Computed values

CoPd5 [P-6m2]; LDA; average DOS within approximately ±0.2 eV of the Fermi level: 1.502 states/eV per atom; spin polarization near the Fermi level: -31.55 %; maximum atom-resolved spin moment: 1.998 Bohr magnetons; orbital moment m_orb of the most strongly magnetic element: 0.130 Bohr magnetons
Nb2Co3Cu [R-3m], -2% biaxial strain in the (10-10) plane; MVS; average DOS within approximately ±0.2 eV of the Fermi level: 1.266 states/eV per atom
ScHfSb [P4/nmm]; GGA-PBEsol; average DOS within approximately ±0.2 eV of the Fermi level: 0.838 states/eV per atom; Hill-averaged shear modulus GH: 38.69 GPa; Young's modulus (Voigt–Reuss–Hill average): 102.4 GPa; elastic stiffness coefficient c11: 119.3 GPa; elastic stiffness coefficient c12: 83.64 GPa; elastic stiffness coefficient c13: 71.79 GPa
YScAu2Cd2 [P4/mmm], -1.5% biaxial strain in the (110) plane; vdW-DF3-opt1; average DOS within approximately ±0.2 eV of the Fermi level: 0.475 states/eV per atom